Calculated properties

According to LDA, polar orthorhombic (Pca21) HfO2 with Mg on 6.25% of the cation sites and W on 6.25% of the cation sites (stress-free, one quasi-random Hf28Mg2W2O64 cell, uniform polarization reversal with oxygen crossing the cation planes, through Pbcm) (remark: not checked against measurements) has a polarization switching barrier of 149.1 meV per formula unit, an energy of the switched state relative to the initial state, with the dopant sites unchanged of 1.6 meV per formula unit and a spontaneous polarisation along c, taken as half the switched charge of 68.6 μC cm⁻².
At the PBEsol level, wurtzite-type AlN with zinc substituted on 16.7% and titanium on 16.7% of the cation sites ((0001) epitaxial film, biaxial strain of +2%, alloy modelled by one Al32Zn8Ti8N48 SQS, spatially uniform P reversal passing through hexagonal BN-like layers) (remark: not checked against measurements) shows a polarization switching barrier of 169.2 meV per formula unit, an energy of the switched state relative to the initial state, with the dopant sites unchanged of -2.5 meV per formula unit and a spontaneous polarisation along c, taken as half the switched charge of 117.2 μC cm⁻².
According to PBEsol, polar orthorhombic (Pca21) ZrO2 with La on 6.25% of the cation sites and compensating vacancies on 1.56% of the O sites ((001) film at +1% biaxial strain, one quasi-random Zr30La2O63 cell, uniform polarization reversal through the tetragonal structure) (remark: not checked against measurements; the tetragonal structure is distorted) has a polarization switching barrier of 39.6 meV per formula unit, an energy of the switched state relative to the initial state, with the dopant sites unchanged of 32.7 meV per formula unit and a spontaneous polarisation along c, taken as half the switched charge of 43.1 μC cm⁻².
At the r2SCAN level, Hf0.25Zr0.75O2:Si (Pca2₁, Si on 6.25% of cation sites) (unstressed, one Zr23Hf7Si2O64 SQS, uniform polarization inversion, SA-type oxygen displacement across the cation planes, Pbcm structure on the path) (remark: not checked against measurements; a more distorted form of the stress-free polar phase is lower) shows a polarization switching barrier of 175.7 meV per formula unit, an energy of the switched state relative to the initial state, with the dopant sites unchanged of -1.2 meV per formula unit and a spontaneous polarisation along c, taken as half the switched charge of 84.0 μC cm⁻².
According to r2SCAN, wurtzite-type GaN with lithium substituted on 12.5% and silicon on 25% of the cation sites (stress-free, one Ga30Si12Li6N48 SQS, most favourable unconstrained ferroelectric reversal path identified in a cell of 48 f.u.) (remark: not checked against measurements) has a polarization switching barrier of 95.0 meV per formula unit.
At the r2SCAN+rVV10 level, wurtzite AlN with Zn on 16.7% of the cation sites and Si on 16.7% of the cation sites ((0001) film at -2% biaxial strain, one quasi-random Al32Zn8Si8N48 cell, uniform polarization reversal through the layered hexagonal structure) (remark: not checked against measurements) shows a polarization switching barrier of 633.4 meV per formula unit, an energy of the switched state relative to the initial state, with the dopant sites unchanged of 0.2 meV per formula unit and a spontaneous polarisation along c, taken as half the switched charge of 147.4 μC cm⁻².
At the PBEsol level, polar orthorhombic (Pca21) ZrO2 with Pr on 6.25% of the cation sites and compensating vacancies on 1.56% of the O sites (stress-free, one quasi-random Zr30Pr2O63 cell, uniform polarization reversal with oxygen crossing the cation planes, through Pbcm) (remark: not checked against measurements) shows a polarization switching barrier of 126.8 meV per formula unit, an energy of the switched state relative to the initial state, with the dopant sites unchanged of 4.1 meV per formula unit and a spontaneous polarisation along c, taken as half the switched charge of 65.8 μC cm⁻².
At the r2SCAN+rVV10 level, gallium-doped ZrO2 in the polar Pca2_1 phase, Ga on 6.25% of cation sites with compensating V_O on 1.56% of O sites ((001) epitaxial film, biaxial strain of -3%, alloy modelled by one Zr30Ga2O63 SQS, spatially uniform switching via a tetragonal structure) (remark: not checked against measurements) shows a polarization switching barrier of 57.0 meV per formula unit, an energy of the switched state relative to the initial state, with the dopant sites unchanged of 39.9 meV per formula unit and a spontaneous polarisation along c, taken as half the switched charge of 54.3 μC cm⁻².
According to LDA, wurtzite-type AlN with calcium substituted on 8.33% and titanium on 8.33% of the cation sites ((0001) epitaxial film, biaxial strain of +3%, alloy modelled by one Al40Ca4Ti4N48 SQS, spatially uniform P reversal passing through hexagonal BN-like layers) (remark: not checked against measurements) has a polarization switching barrier of 130.7 meV per formula unit, an energy of the switched state relative to the initial state, with the dopant sites unchanged of 14.4 meV per formula unit and a spontaneous polarisation along c, taken as half the switched charge of 109.8 μC cm⁻².
At the PBEsol level, wurtzite-type AlN with zinc substituted on 8.33% and zirconium on 8.33% of the cation sites ((0001) epitaxial film, biaxial strain of -2%, alloy modelled by one Al40Zn4Zr4N48 SQS, spatially uniform P reversal passing through hexagonal BN-like layers) (remark: not checked against measurements) shows a polarization switching barrier of 466.7 meV per formula unit, an energy of the switched state relative to the initial state, with the dopant sites unchanged of 3.5 meV per formula unit and a spontaneous polarisation along c, taken as half the switched charge of 135.1 μC cm⁻².
At the LDA level, polar orthorhombic (Pca21) Hf0.5Zr0.5O2 with S on 1.56% of the anion sites (stress-free, one Hf16Zr16O63S SQS, most favourable unconstrained ferroelectric reversal path identified in a cell of 32 f.u.) (remark: not checked against measurements) shows a polarization switching barrier of 44.5 meV per formula unit.
According to PBEsol, Ge,Ti-codoped polar orthorhombic ZrO2 (Pca2₁) with 6.25% Ge and 6.25% Ti on the cation sites (stress-free, one SQS (Zr28Ge2Ti2O64), homogeneous switching, polar layers become spacers and spacers become polar) (remark: not checked against measurements; the polar phase is strongly distorted) has a polarization switching barrier of 11.5 meV per formula unit, an energy of the switched state relative to the initial state, with the dopant sites unchanged of -2.2 meV per formula unit and a spontaneous polarisation along c, taken as half the switched charge of 40.5 μC cm⁻².
At the LDA level, wurtzite-type GaN with magnesium substituted on 8.33% and silicon on 8.33% of the cation sites ((0001) epitaxial film, biaxial strain of +2%, alloy modelled by one Ga40Mg4Si4N48 SQS, spatially uniform P reversal passing through hexagonal BN-like layers) (remark: not checked against measurements) shows a polarization switching barrier of 435.9 meV per formula unit, an energy of the switched state relative to the initial state, with the dopant sites unchanged of 2.0 meV per formula unit and a spontaneous polarisation along c, taken as half the switched charge of 129.4 μC cm⁻².
According to r2SCAN, magnesium-doped Hf0.75Zr0.25O2 in the polar Pca2_1 phase, Mg on 6.25% of cation sites with compensating V_O on 3.12% of O sites (unstressed, one Hf23Zr7Mg2O62 SQS, uniform polarization inversion, SA-type oxygen displacement across the cation planes, Pbcm structure on the path) (remark: not checked against measurements) has a polarization switching barrier of 168.9 meV per formula unit, an energy of the switched state relative to the initial state, with the dopant sites unchanged of 14.0 meV per formula unit and a spontaneous polarisation along c, taken as half the switched charge of 69.8 μC cm⁻².
At the PBEsol level, wurtzite-type AlN with calcium substituted on 8.33% and zirconium on 8.33% of the cation sites ((0001) film, εxx = εyy = -1%, single SQS cell (Al40Ca4Zr4N48), lowest unconstrained switching pathway found, 48 f.u. switched) (remark: not checked against measurements) shows a polarization switching barrier of 71.6 meV per formula unit.
At the r2SCAN level, polar orthorhombic (Pca21) HfO2 with Gd on 6.25% of the cation sites and compensating vacancies on 1.56% of the O sites ((001) film at +1% biaxial strain, one quasi-random Hf30Gd2O63 cell, uniform polarization reversal with oxygen crossing the cation planes, through Pbcm) (remark: not checked against measurements) shows a polarization switching barrier of 177.7 meV per formula unit, an energy of the switched state relative to the initial state, with the dopant sites unchanged of 4.4 meV per formula unit and a spontaneous polarisation along c, taken as half the switched charge of 69.6 μC cm⁻².